Calculated properties

Task: estimate the optPBE-vdW result for beta-Ta2N.
Answer: density of states within about 0.4 eV of the Fermi level 0.380 states/eV per atom

Q: What does DFT (LDA) give for a neutral P vacancy (site 1 of 2) in SnIn2GeP4 (Fmm2) (32-atom cell)?
A: The density of states within about 0.4 eV of the Fermi level is 0.181 states/eV per atom.

Q: What does DFT-r2SCAN give for a (100) slab of tetragonal ScAl2Si (I-4m2, #119) (3.9 Å thick film)?
A: The density of states within about 0.2 eV of the Fermi level is 0.694 states/eV per atom.

Task: estimate the DFT-HSE06 result for molybdenum substituting for vanadium in trigonal VNbCSn (P-3m1, #164) (on 1 of 8 sublattice sites).
Answer: substitution energy 0.90 eV

Task: estimate the DFT-PBEsol result for a (110) slab of tetragonal AgAl3 (P4/nmm, #129) (4.1 Å thick film).
Answer: density of states within about 0.2 eV of the Fermi level 0.464 states/eV per atom

Task: estimate the DFT (LDA) result for cubic Rb2LiAlH6 (Fm-3m, #225) (remark: doubtful: it includes the strain energy of another functional's geometry).
Answer: formation energy -0.47 eV per atom

Q: What does DFT-PBEsol give for a thin (010)-oriented layer of Sr2FeTaO6 (thickness: approx. 11 Å) (remark: not the ground state)?
A: The ionization energy is 4.69 eV.

Q: What does r2SCAN+D3(BJ)-ATM give for a (10-10) slab of hexagonal Sc3PtGa2Al3 (P-62m, #189) (17.3 Å thick film)?
A: The work function is 3.76 eV.

Task: estimate the DFT-r2SCAN result for a (110) film of La2AuGe (about 10 Å thick (on the ordered crystal's own axes)).
Answer: work function 2.87 eV

Q: What does PET-MAD-S 1.6 (machine-learned potential) give for tetragonal CaLa2Zn (P4mm, #99)?
A: The lowest optical phonon at the zone centre (negative if imaginary) is 57.43 cm⁻¹.

Q: What does DFT-PBEsol give for a thin (10-10)-oriented layer of Ca3Mg3In2Ga (ca. 14 Å thick, in the ordered crystal's own setting, outermost Ca sites occupied by Ba)?
A: The work function is 2.61 eV.

Task: estimate the revM11 result for As substituting for S (next to 4 Zn) in HgZn2S2Se (R3m) (1 in 8).
Answer: calculated gap between filled and empty levels 0.000 eV